Calculated properties

Q: What does r2SCAN-D4/SMD//B3LYP-D4 give for acid hydrolysis of the Si–N bond in the silicon nitride cluster model Si(OH)3-NHSi(NH2)3 by H3O⁺ in aqueous solution (associative attack at 1 molar etchant, with 3 more water molecules included explicitly) (remark: this method missed its lab check)?
A: The Gibbs free energy of association of the separated reactants into the reactant complex at 25 °C is -28.6 kJ/mol, the ΔG of TS1 for Si-O bond formation at 25 °C with respect to the separate reactants is 26.7 kJ/mol, the ΔG for forming the first intermediate, an adduct, from the separate reactants at 25 °C is 8.9 kJ/mol, the ΔG of TS2 vs. separated reactants (H transfer, 25 °C) is 10.4 kJ/mol, the relative free energy at 25 °C of the adduct formed as the second intermediate, with the sum of the isolated reactants set to zero is -10.3 kJ/mol and the ΔG(separated reactants → Si-N cleavage TS3) at 25 °C is -4.6 kJ/mol.

Q: What does r2SCAN+rVV10 give for a free-standing Hf0.5Zr0.5O2 slab (parent phase: polar orthorhombic Pca21, orientation: (001), cation layers: 6) (polar axis c, Hf and Zr in alternating planes, 1×2 cell, with 2 OH⁻ on the positive face and 2 H⁺ on the negative face, doped with 2 Lu for Hf and 1 O vacancy per 53 Å² cell, dopants in the outermost cation layer at the negative face) (remark: not checked against measurements)?
A: The ⟨ECoN⟩ of Lu is 5.3, the average Lu bond length is 2.167 Å, the mean Lu Bader charge is 2.11 e, the shortest Lu–Lu distance is 3.40 Å, the minimum distance r_min from Lu to the O vacancy site is 2.18 Å and the mean bond-vector change far from the dopant atoms is 0.01 Å.

Task: estimate the DD-r2SCAN result for the Ga_Si-C_O associate in alpha-quartz SiO2 (most stable configuration of each charge state) (remark: the supercell may bias an open shell's anisotropy; not checked against measurements).
Answer: lowest eigenvalue of the elastic dipole tensor in charge state -1, with the Fermi level at the VBM (positive for lattice expansion) 1.0 eV, P_2 (principal elastic dipole components ordered P_1 ≤ P_2 ≤ P_3, positive = expansive), q = -1, E_F = E_VBM 4.0 eV and maximum eigenvalue of the elastic dipole tensor P_ij for q = -1 and E_F = E_VBM (positive = expansive) 9.8 eV

Task: estimate the CCSD(T)//ωB97X-D3(BJ) result for the gas-phase dissociative electron attachment e⁻ + SnCl3(SMe) → SnCl3⁻ + SMe (remark: not checked against measurements).
Answer: thermochemical threshold E_th(0 K) -1.32 eV

Q: What does HSE06 give for an O vacancy with 2 N in place of 2 O beside it near the interface of HfO2 on Si(001) (0.3 Å into the amorphous HfO2 from interface 1, the upper (001) face of silicon against HfO2) (remark: one site in one model; the defect moves or rebonds away from this site)?
A: The total spin magnetisation in charge state 0 is 0.00 μB.

Task: estimate the r2SCAN+rVV10 result for the removal of one surface atom as CBr2(g) on diamond(100)-(2×1), with one H on each dimer atom, after replacing 11.9 H per nm² by Br (A = 1.01 nm² per surface cell) (remark: not checked against measurements; a rebuilt layer, which a real surface needn't reach; an upper bound).
Answer: removal energy at the easiest site found, with any ligands taken from the surface 6.09 eV

Task: estimate the r2SCAN+rVV10 result for a free-standing ZrO2 slab (parent phase: polar orthorhombic Pca21, orientation: (111), cation layers: 5) (polar axis ∥ c, 1 O_ads (peroxide)/46 Å² on each face) (remark: not checked against measurements; includes the effect of the field from its faces' net charge; it may have no barrier to the lower form; only metastable).
Answer: surface excess stress per side of the slab, parallel to the 7.17 Å cell axis (negative if compressive) 3.25 N/m and absolute off-diagonal in-plane component of the excess stress tensor per face, with one axis along the 7.17 Å cell edge 0.37 N/m

Q: What does harmonic transition-state theory on r2SCAN+rVV10//rev-vdW-DF2 give for the reaction Cu(dmap)* → Cu* + dmap* on Al/Cu-terminated θ-CuAl2(101) (dmap: 1-dimethylamino-2-propoxide) (remark: the same calculation in rev-vdW-DF2 missed its lab check on barriers)?
A: The log10 of the forward rate constant in s⁻¹ at 200 °C is 7.4, the log10 of the forward rate constant in s⁻¹ at 300 °C is 8.3, the log10 of the forward rate constant in s⁻¹ at 400 °C is 9.0 and the log10 of the reverse rate constant in s⁻¹ at 300 °C, per site at unit coverages is 8.3.

Q: What does r2SCAN give for the S_Ge-S_Ge associate in diamond-cubic Ge (#227) (at the measured lattice, charge +2, D3d symmetry, local vibrational mode: the highest of 2, shared by the defect's S and S, 2-fold degenerate)?
A: The isotope shift of the harmonic wavenumber (³⁴S in place of ³²S at both of the defect's S) is -5.0 cm-1.

Task: estimate the r2SCAN result for GaP (F-43m) (in shear on (111) along [1-10], other stresses relaxed).
Answer: strain energy at 21% shear strain 123.2 meV/atom, strain energy at 24.5% shear strain 162.9 meV/atom, strain energy at 28% shear strain 205.3 meV/atom, strain energy at 31.5% shear strain 249.6 meV/atom, strain energy at 35% shear strain 294.0 meV/atom and strain energy at 38.5% shear strain 336.9 meV/atom

Task: estimate the r2SCAN result for oxygen interstitial (O_i) in a-In-Ga-Zn-O with In:Ga:Zn = 5:1:3 (site hosting a peroxide anion at net defect charge 0, cation–O distances 2.03 Å (Zn), 2.18 and 2.65 Å (both In) for one atom, 2.10 and 2.16 Å (both In) for the other) (remark: a learned potential made the glass; not checked against measurements, and a related check on crystals missed; one site in one model).
Answer: (−2/0) level relative to the valence band maximum 0.61 eV

Q: What does r2SCAN+rVV10 give for the band of the antisymmetric Mo-N stretch of N bonded to C and Mo (mixed with the C-N stretch of N bonded to C and Mo; rock of CH3 bonded to C; one mode per cell) at the reacting site after the step Si-H* + Mo(NtBu)2(NMe2)2 → Si-Mo(NtBu)2(NMe2)* + HNMe2 on Si(100)-(2×1):H with one H bonded to each Si of every dimer (A_cell = 1.2 nm²) (remark: not checked against measurements; the product may have lower forms)?
A: The IR intensity per cell with the field normal to the surface is 0.0 km/mol.

Task: estimate the PBEsol on HSE06 geometries result for the Mn_Ga-In_Ga associate in hexagonal GaN (charge 0, spin 2, about Cs symmetry, nucleus: In with 4 N at 2.10 to 2.14 Å, part of the defect, 3.18 Å from the atom with the most spin) (remark: the isotropic part lacks core polarization).
Answer: isotropic part of the ¹¹⁵In hyperfine interaction 23.5 MHz and anisotropic ¹¹⁵In hyperfine interaction constant b (A∥ = a + 2b) 0.87 MHz

Q: What does r2SCAN on r2SCAN+rVV10 geometries give for a surface O atom (bonded to 2 Hf, and to Zr of the adsorbate; 0.7 Å below the adsorbate-free surface's top heavy atom) beside the adsorbed product of the step O-H* + O-Zr(C5H5)(NMe2)2* → (O)2Zr(C5H5)(NMe2)* + HNMe2 (earlier: ZrCp(NMe2)3 binds at O-H and loses NMe2 as HNMe2) on hydroxylated (-111) face of monoclinic-phase HfO2 bearing 2.3 terminal and 2.3 bridging OH groups per square nanometer (adsorbed at a surface density of 0.76 × 10¹⁴ per cm²) (remark: the product may have lower forms)?
A: The ground-state q_Bader(O) is -1.28 e and the Bader charge on O in the core-hole state, including the charge of the hole is -0.79 e.

Q: What does HISS give for Tc_In in bixbyite In2O3 (#206) (on In bonded to 6 O at 2.19 Å on average, magnetization 1 μB per cell at charge +3 and 2 μB per cell at charge +2) (remark: such values missed their lab check)?
A: The vertical PL energy, conduction band electron captured by the defect at q = +3 is 1.40 eV.

Q: What does HSE06 give for interstitial F near the interface of amorphous Al2O3 on amorphous InGaZn4O7 (0.3 Å into the amorphous Al2O3 from interface 1, bonded to 2 Al at charge +3, bonded to 1 Al + 1 Zn at charge -1) (remark: one site in one model; a metastable level; the glass itself may hold the carrier; this method missed its lab check)?
A: The (0/-1) charge transition level above the VBM of amorphous InGaZn4O7 is 0.88 eV, the thermodynamic transition level (0/-1), energy below the conduction band minimum of amorphous InGaZn4O7 is 1.59 eV, the (0/-1) charge transition level above the VBM of amorphous Al2O3 is 0.75 eV and the thermodynamic transition level (0/-1), energy below the conduction band minimum of amorphous Al2O3 is 4.69 eV.